DFT results

At the r²SCAN+rVV10 level, a single Ru adatom on the W_0.75Pb_0.25 top layer of W(110) (remark: this method missed its lab check on metal adatoms; the added element's arrangement is assumed; one such structure, met by chance) shows an adsorption energy of the atom from vacuum, after it has incorporated into or reconstructed the surface of -7.721 eV.
At the DFT-PBEsol level, Ru adatom on Ru(0001) at a B step with a triangular microfacet and In at every third edge site (remark: the same calculation in r2SCAN+rVV10 missed its lab check on metal adatoms; functionals disagree on its spin; the added element's arrangement is assumed; one such structure, met by chance) shows an adsorption energy of the atom from vacuum, after it has incorporated into or reconstructed the surface of -7.371 eV.
According to r²SCAN+rVV10, a single W adatom on the Cu_0.75Al_0.25 top layer of Cu(100) (remark: this method missed its lab check on metal adatoms; functionals disagree on its spin; the added element's arrangement is assumed; one such structure, met by chance) has an adsorption energy of the atom from vacuum, after it has incorporated into or reconstructed the surface of -4.943 eV.
According to r²SCAN+rVV10, a single Mo adatom at a close-packed step, with Cu in every second site of its edge, of Mo(110) (remark: this method missed its lab check on metal adatoms; the slab's magnetism may be an artefact; the added element's arrangement is assumed; one such structure, met by chance) has an adsorption energy of the atom from vacuum, after it has incorporated into or reconstructed the surface of -5.919 eV.